Simulation summary

Compound & Symmetry & Case & Theory & Result \\
\hline
HfMoCN (11-20) & P3m1, trigonal & 4.4 Å thick film & PBE & density of states within about 0.2 eV of the Fermi energy 0.729 states/eV per atom \\
NiAl & - & (110) thin film, thickness ≈ 8 Å, Mn substituted for the outermost Al & PBE & density of states within about 0.2 eV of the Fermi energy 0.624 states/eV per atom; spin polarization near the Fermi level -18.87 %; largest local spin magnetic moment μ_spin 3.744 μ_B \\